With SCAN, we obtain for NbO6Sr2W (No. 83) (at 8 GPa) a D(E) averaged from about 0.2 eV below to about 0.2 eV above E_F of 0.233 states/eV per atom.

Calculations on LaP3W (No. 167) with DFT (PBE) (remark: doubtful) yield a D(E) averaged from about 0.2 eV below to about 0.2 eV above E_F of 0.368 states/eV per atom.